At the r2SCAN with semicore states level, an O atom (bonded to 3 In and 1 Ga at 1.91 to 2.22 Å) in In-Ga-Zn oxide (amorphous, 2:1:1 metal atomic ratio) (defect-free, quenched sample 4) (remark: such values missed their lab check; a learned potential made the glass) shows a ¹⁷O quadrupolar coupling constant C_Q of 3.67 MHz. At the HSE06 on r2SCAN geometries level, an O atom (bonded to 1 In, 1 Ga and 2 Zn; 2.61 Å from the defect) at an O vacancy (charge +2; the missing O was bonded to 1 In, 1 Ga and 2 Zn; nearest metals Zn at 2.0 Å, Ga at 2.1 Å, Zn at 2.1 Å, In at 2.9 Å and Zn at 3.1 Å) in low-density amorphous InGaZnO4 (4.75 g/cm³) (remark: such values missed their lab check; a learned potential made the glass) shows a ¹⁷O quadrupolar coupling constant C_Q of 2.99 MHz. At the LAK on r2SCAN geometries level, an O atom (bonded to 3 In; to 4 In without the defect; 2.45 Å from the defect) at an O vacancy holding one H (charge +1; as H on metal; the missing O was bonded to 3 In; nearest metals In at 1.6 Å, In at 2.2 Å, In at 2.4 Å, In at 3.1 Å and In at 3.8 Å) in amorphous In2O3 (remark: such values missed their lab check; a learned potential made the glass; includes a lasting rearrangement of the glass) shows a ¹⁷O quadrupolar coupling constant C_Q of 3.83 MHz. At the DFT (r2SCAN) level, an O atom (bonded to 3 In and 1 Zn at 2.05 to 2.35 Å) in indium zinc oxide (amorphous, 5 In per 1 Zn) (defect-free, quenched sample 1) (remark: such values missed their lab check; a learned potential made the glass; the sign means little, as η is near 1) shows a ¹⁷O quadrupolar coupling constant C_Q of 3.53 MHz and an electric field gradient asymmetry parameter of 0.94. At the HSE06 on r2SCAN geometries level, an O atom (neighbours Ga at 1.88 Å (which has 4 O), Ga at 1.90 Å (4 O), In at 2.09 Å (5 O); 2.52 Å from the defect) at interstitial H (charge -1; as H on metal; nearest metals Ga at 1.6 Å, In at 1.9 Å, Ga at 2.7 Å, In at 2.9 Å and Ga at 3.0 Å) in indium gallium oxide (amorphous, 1 In per 1 Ga) (remark: such values missed their lab check; a learned potential made the glass; usually not the lowest form at this charge) shows a ¹⁷O quadrupolar coupling constant C_Q of 6.04 MHz and an electric field gradient asymmetry parameter of 0.22. According to HSE06 on r2SCAN geometries, an O atom (bonded to 2 Ga and 1 Zn; 2.99 Å from the defect) at an O vacancy holding one H (charge +1; as H on metal; the missing O was bonded to 1 Ga and 3 Zn; nearest metals Ga at 1.7 Å, Zn at 2.1 Å, Zn at 2.1 Å, Zn at 2.3 Å and Ga at 3.0 Å) in In-Ga-Zn oxide (amorphous, 1:3:2 metal atomic ratio) (remark: such values missed their lab check; a learned potential made the glass) has a ¹⁷O quadrupolar coupling constant C_Q of 5.73 MHz. According to LAK on r2SCAN geometries, an O atom (bonded to 1 In, 1 Ga and 1 Zn; 3.71 Å from the defect) at an O vacancy holding one H (charge -1; as H on metal; the missing O was bonded to 2 In, 1 Ga and 1 Zn; nearest metals In at 2.0 Å, Zn at 2.0 Å, Ga at 2.5 Å, In at 2.6 Å and Zn at 3.1 Å) in In-Ga-Zn oxide (amorphous, 1:3:6 metal atomic ratio) (remark: such values missed their lab check; a learned potential made the glass; the structure isn't a minimum in HSE06; metals trap two of the electrons, and in HSE06 such forms are almost never as stable as charge +1; includes a lasting rearrangement of the glass) has a ¹⁷O quadrupolar coupling constant C_Q of 5.71 MHz. At the HSE06 on r2SCAN geometries level, an O atom (bonded to 4 In at 2.05 to 2.43 Å) in amorphous In-Ga oxide (In:Ga = 2:1) (defect-free, quenched sample 2) (remark: such values missed their lab check; a learned potential made the glass) shows a ¹⁷O quadrupolar coupling constant C_Q of -3.34 MHz.